a-InGaZnO4 obtained at a quenching rate of 3 K ps⁻¹, Ga atom (bonded to 4 O; 3.94 Å from the defect) at an O vacancy (charge 0; the missing O was bonded to 2 In and 1 Ga; nearest metals Ga at 1.5 Å, In at 1.8 Å, In at 2.4 Å, Zn at 3.2 Å and Zn at 3.2 Å) by DFT (r2SCAN) (remark: not checked against measurements; a learned potential made the glass; with the core hole its sign may differ) → initial-state Ga 1s binding-energy shift (relative to its element's mean in the defect-free film) -0.51 eV, initial-state Ga 1s binding-energy shift (relative to the same atom without the defect) -0.01 eV